When Al5Ni2La (No. 71) is calculated with r²SCAN, the highest phonon energy ħω_max is 56 meV. We ran r²SCAN on RuTeSe (P213) and found that its one-dimensional rms displacement of Ru atoms at 298 K is 0.055 Å, its one-dimensional rms displacement of Te atoms at 298 K is 0.058 Å and its one-dimensional rms displacement of Se atoms at 298 K is 0.061 Å. We ran r²SCAN on Ca2Zr3O8 (C2/m) and found that its total (electronic + ionic) dielectric constant is 16.3. We ran r²SCAN on V2CdCs2O6Cl2 (No. 8) and found that its NN V–O separation is 1.62 Å, its NN Cd–O separation is 2.20 Å, its NN Cd–Cl separation is 2.63 Å and its NN Cs–O separation is 3.14 Å. When electron carriers in Rh3ZrB (No. 221) is calculated with HSE06+SOC, the 900 K Seebeck coefficient when doped to 1e+18 carriers per cubic centimeter is -1 μV/K, the 900 K Seebeck coefficient when doped to 1e+19 carriers per cubic centimeter is -4 μV/K, the 900 K Seebeck coefficient when doped to 1e+20 carriers per cubic centimeter is -31 μV/K and the 900 K Seebeck coefficient when doped to 1e+21 carriers per cubic centimeter is -55 μV/K. When β-InSe (No. 194) is calculated with r²SCAN and r²SCAN+rVV10, the optical dielectric constant is 7.08, the ε_ion is 2.39, the refractive index n is 2.66, the birefringence is 0.090, the R (below Eg) is 0.206 and the optical polarizability is 9.45 Å³ per formula unit. In the lab, it shows an electronic permittivity of 6.7 (β, in the basal plane, 298 K, Lorentz oscillator reflectance fit). We ran r²SCAN on X2-Sc2SiO5 (300 K) and found that its frequency ω at which the normalized cumulative κL of 100 nm grains reaches 50% is 82 cm-1 and its frequency ω at which the normalized cumulative κL of 100 nm grains reaches 90% is 314 cm-1. When RhLi4SbO6 (No. 5) is calculated with r²SCAN, the one-dimensional rms displacement of Li atoms at 0 K is 0.093 Å, the one-dimensional rms displacement of Rh atoms at 0 K is 0.030 Å, the one-dimensional rms displacement of Sb atoms at 0 K is 0.029 Å and the one-dimensional rms displacement of O atoms at 0 K is 0.053 Å. When p-type carriers in BeCd3Te4 (No. 215) is calculated with r²SCAN+SOC, the 900 K Seebeck coefficient when doped to 1e+18 carriers per cubic centimeter is 660 μV/K, the 900 K Seebeck coefficient when doped to 1e+19 carriers per cubic centimeter is 462 μV/K, the 900 K Seebeck coefficient when doped to 1e+20 carriers per cubic centimeter is 268 μV/K and the 900 K Seebeck coefficient when doped to 1e+21 carriers per cubic centimeter is 108 μV/K. We ran r²SCAN+U and HSE06 on Co2K3F7 (No. 5) and found that its elastic modulus c46 is -1.3 GPa. We ran r²SCAN on BiScIrO6 (P-31c) (remark: without LO-TO splitting) and found that its highest phonon wavenumber at q = 0 (without LO–TO splitting) is 659 cm-1. When YNi3Ga2 (P6/mmm) is calculated with r²SCAN, the temperature coefficient of resistance (TCR) at 300 K is 0.36 % per K, the electrical resistivity at 77 K is 3.7 micro-ohm cm, the resistivity of a 8 nm nanowire along the most favorable of the three axes at 300 K is 12 micro-ohm cm, the current-weighted electron mean free path at 300 K is 7.0 nm, the Drude scattering time τ at 300 K is 14 fs and the electronic thermal conductivity from the Wiedemann–Franz law at 300 K is 33 W m-1 K-1. We ran HSE06+SOC on p-type carriers in ordered Bi2Se1.5S1.5 (No. 26) and found that its 900 K Seebeck coefficient when doped to 1e+18 carriers per cubic centimeter is 598 μV/K, its 900 K Seebeck coefficient when doped to 1e+19 carriers per cubic centimeter is 492 μV/K, its 900 K Seebeck coefficient when doped to 1e+20 carriers per cubic centimeter is 300 μV/K and its 900 K Seebeck coefficient when doped to 1e+21 carriers per cubic centimeter is 146 μV/K. We ran r²SCAN+SOC on electron carriers in HfSc2MgN4 (No. 10) (remark: The undoped crystal's own electrons and holes change the coefficient by 10 μV/K or more up to 10¹⁸ per cm³ at 300 K, up to 10¹⁹ at 600 K and up to 10²⁰ at 900 K, and the second set's often at heavier doping and lower temperature too. Those values hang on the gap, and on giving electrons and holes the same relaxation time. r2SCAN usually makes a gap too narrow. HSE06 gives these bands a gap of 0.72 eV) and found that its maximum power factor divided by relaxation time at 300 K is 4.6 ×10¹⁰ W/(m K² s), its maximum power factor divided by relaxation time at 600 K is 14 ×10¹⁰ W/(m K² s) and its maximum power factor divided by relaxation time at 900 K is 27 ×10¹⁰ W/(m K² s). When elpasolite CuNaK2F6 is calculated with r²SCAN, the magnetic moment is 0.00 μB/atom. When CaIn2S4 (Cccm) (at 300 K) is calculated with r²SCAN, the frequency at which the normalised accumulated lattice thermal conductivity reaches 50% is 48 cm-1 and the frequency at which the normalised accumulated lattice thermal conductivity reaches 90% is 146 cm-1. When SrTlF5 (No. 15) is calculated with r²SCAN, the average phonon frequency of the Tl atoms is 125 cm-1, the average phonon frequency of the Sr atoms is 131 cm-1 and the average phonon frequency of the F atoms is 267 cm-1. We ran HSE on AuLaOTe (No. 67) and found that its optical dielectric constant is 7.86, its refractive index n is 2.80, its birefringence is 0.219, its R (below Eg) is 0.225 and its optical polarizability is 15.4 Å³ per formula unit. When Ca2MgB2O6 (No. 12) (600 K) is calculated with r²SCAN, the lattice thermal conductivity along the a axis is 2.3 W m-1 K-1, the b-axis lattice thermal conductivity is 2.5 W m-1 K-1 and the c-axis lattice thermal conductivity is 2.1 W m-1 K-1. When electrons in Na2(NH3)2B12H12 (P-3m1) is calculated with r²SCAN+SOC, the 300 K Seebeck coefficient when doped to 1e+18 carriers per cubic centimeter is -401 μV/K, the 300 K Seebeck coefficient when doped to 1e+19 carriers per cubic centimeter is -211 μV/K and the 300 K Seebeck coefficient when doped to 1e+20 carriers per cubic centimeter is -67 μV/K. When CuIn3P2S2 (P-4m2) (at 300 K) is calculated with r²SCAN, the κL along a in a single 100 nm grain is 4.3 W m-1 K-1, the lattice contribution to the thermal conductivity along b within one grain of size 100 nm is 4.3 W m-1 K-1 and the c-axis κph within one 100 nm crystallite is 2.4 W m-1 K-1. We ran r²SCAN+U on U3NiO10 (No. 2) (600 K) and found that its lattice thermal conductivity (kL) is 2.6 W m-1 K-1, its isotopically pure κph is 2.6 W m-1 K-1, its phonon thermal conductivity for a grain size of 100 nm is 2.3 W m-1 K-1, its lattice contribution to the thermal diffusivity is 0.98 mm²/s, its CV/V is 2.69 MJ/(m³ K) and its anharmonic phonon line width in % of frequency (heat-capacity-weighted average) is 5.0. When ZnBa2Sb2 (No. 36) is calculated with r²SCAN+rVV10, the rms displacement u_rms of Sb along [100] at T = 298 K is 0.097 Å, the rms vibrational amplitude of Sb in the b direction at 298 K is 0.108 Å and the square root of the c-axis mean-square displacement (MSD) of Sb at 298 K is 0.120 Å. When PdSb2 (No. 205) is calculated with HSE06+SOC, the electrical conductivity per relaxation time σ/τ of the undoped material at 300 K is 160 ×10¹⁸ per Ω m s, the electrical conductivity per relaxation time σ/τ of the undoped material at 600 K is 160 ×10¹⁸ per Ω m s and the electrical conductivity per relaxation time σ/τ of the undoped material at 900 K is 170 ×10¹⁸ per Ω m s.